Simulation summary

Crystal & Symmetry & Case & Theory & Remark & Result \\
\hline
MnFe4Co3 & Cmm2, orthorhombic & -1.5% isotropic strain within the (001) plane & PBE & - & lattice constant a 2.768 Å; lattice constant b 3.974 Å; lattice constant c 16.25 Å; density 8.451 g/cm³; mean distance to the nearest neighbour 2.422 Å; shortest distance from Fe to its first shell of neighbours 2.422 Å \\
La7Ir3 & P63mc & - & PBE & - & density of states within about 0.4 eV of the Fermi level 1.110 states/eV per atom \\
RuNbO4 & I-4m2, tetragonal & - & PBEsol & - & formation energy -1.84 eV/atom \\
Hf2SSe2Te & P3m1, trigonal & +2.4% isotropic strain within the (0001) plane & PBE+D3(BJ) & - & density of states within about 0.2 eV of the Fermi level 0.154 states/eV per atom; energy relative to the unstrained cell 8.703 meV/atom; mean in-plane stress, positive in tension 2.449 GPa \\
Hf3Nb2O10 & I4/mmm, tetragonal & - & SCAN & - & volume 10.5 Å³/atom \\
ordered Sn0.25Si0.75O2 & Cmmm, orthorhombic & under +2.25% shear between [010] and [001] & HSE06@PBE & - & calculated band gap 5.49 eV \\
InCuO & Cmme, orthorhombic & - & PBE & - & lattice constant a 6.020 Å; lattice constant b 8.346 Å; lattice constant c 4.480 Å; density 5.735 g/cm³; mean distance to the nearest neighbour 2.022 Å \\
Pb5C3Ge2 & P3m1, trigonal & - & r2SCAN & - & lattice constant a 3.766 Å; lattice constant c 19.38 Å; density 8.488 g/cm³; mean distance to the nearest neighbour 2.448 Å; shortest distance from C to its first shell of neighbours 2.283 Å; longest distance from C to its first shell of neighbours 2.316 Å \\
SnMgO2 & - & two-dimensional structure, under an in-plane biaxial strain of -1% & PBEsol & - & electron affinity 3.04 eV \\
HfSn3O8 & C2/m & on the lattice of HfTi3O8 & SevenNet-l3i5 (machine-learned potential) & without LO-TO splitting & highest zone-center phonon frequency 861 cm-1 \\
In6Se5S & - & two-dimensional structure, -1% uniaxial strain along the shortest lattice vector & r2SCAN & - & ionization energy 6.31 eV \\
InNa2AgO2 & I4mm, tetragonal & - & MACE-MPA-0+D3(BJ) (machine-learned potential) & - & shear modulus (Hill average) 8.39 GPa; Young's modulus (Hill average) 23.57 GPa; elastic constant C11 82.57 GPa; elastic constant C12 11.85 GPa; elastic constant C13 29.33 GPa; elastic constant C33 65.48 GPa \\